Computed values

[GGA-PBE] WGeSi (I4mm, tetragonal): average volume per atom = 14.5 Å³ per atom
[GW (G0W0 from LDA)] InScYN3 (P3m1, trigonal): calculated energy band gap = 2.16 eV
[revPBE] SnInAg (Cm, monoclinic), -2% biaxial strain in the (010) plane: average DOS within approximately ±0.2 eV of the Fermi level = 0.415 states/eV per atom
[MACE-MPA-0 (machine-learned potential)] ordered InGa0.5Al0.5O3 (Cm, monoclinic), +2.25% uniaxial strain along [010], other dimensions held: strain energy = 4.110 meV per atom, tension-positive uniaxial stress = 4.663 GPa
[optB88-vdW] ZnSiSe3 (Cm, monoclinic), at 2 GPa: calculated energy band gap = 0.33 eV
[GW (G0W0 from PBE)] ordered InSe0.75S0.25 (P3m1, trigonal): calculated minimum direct band gap = 1.051 eV
[GGA-PBEsol] ordered YSc0.5Al0.5N2 (P2/m, monoclinic): formation energy per atom = -1.63 eV/atom
[r²SCAN] GaB3N2As2 (Pmm2, orthorhombic) (remark: doubtful: it includes the strain energy of another functional's geometry): formation energy per atom = 0.09 eV/atom